Computed values

β-Si3N4 (P63/m), substitutional iron impurity at the silicon site, charge -2, spin 2, about Cs symmetry, nucleus: N with 2 Si at 1.64 to 1.65 Å and 1 Fe at 1.95 Å, 1.95 Å from the atom with the most spin, mean of 2 alike by HSE06 hybrid DFT => ¹⁴N isotropic hyperfine coupling constant 1.38 MHz, ¹⁴N anisotropic hyperfine constant b (A∥ = a + 2b) -0.50 MHz, ¹⁴N quadrupole coupling constant e²qQ/h 1.10 MHz, electric field gradient asymmetry parameter 0.67, net spin within the atom's Voronoi cell 0.064 electrons, integrated s spin density inside the atomic PAW sphere 0.002 electrons